DFT results

## O-precovered Mo(110) (9.1 O per nm²) with adsorbed Mo(CH2CHCHCH2)3, supercell area of 1.75 nm²
rev-vdW-DF2 results
longest C-H bond length in the adsorbate: 1.16 angstrom